Simulation summary

compound, system, theory, shortest Sc–Cl bond length (central atom to ligand) [Å], center-to-ligand d_max(Sc–Cl) [Å], d(Sc–O) [Å], θ_Cl-Sc-Cl [deg], minimum Cl-Sc-O angle [deg], widest Cl–Sc–O angle [deg]
gaseous ScCl2(OSiMe3)⁺, "doublet, cation of: dichloro(trimethylsiloxo)scandium", ωB97X-D3(BJ), 2.245, 2.263, 1.926, 123, 106, 116